compound; space group; system; functional; remark; result
ordered Hf0.25Zr0.75Sb0.5As0.5; P3m1, trigonal; bismuth at the arsenic position (next to 6 Zr), 1 in 8; r²SCAN; -; energy of substitution 2.52 eV
Mn2ZrWO8; Cmmm; (010) surface, 7.0 Å film; r²SCAN; not the ground state; largest local spin magnetic moment μ_spin 3.450 μB